Simulation summary

- LaDyAl4 in F-43m: isotropic Eliashberg theory in PBEsol superconducting T_c within the isotropic approximation to Eliashberg theory 9.6 K
- Mn3Pt in #115: r2SCAN, from the Fermi surface average unscreened plasma frequency 3.81 eV